Simulation summary

PBEsol ΔSCF on r2SCAN+rVV10 geometries gives a surface Zr atom (bonded to H and 6 O; 1.3 Å below the adsorbate-free surface's top heavy atom) beside reacted SiHMe3 (split into C3H9Si (on O) and H (on Zr)) on pristine (-111) facet of m-ZrO<sub>2</sub> (at a coverage of 0.75/nm²) (remark: its lab check passed, but had no case like this; its calibration, in a metal, may not carry over; other products may be lower; less sure for a transition metal in a compound) a core-level Zr 3d5/2 binding energy (from the vacuum level of the adsorbate-free surface, calibrated to one measured line) of 186.13 eV.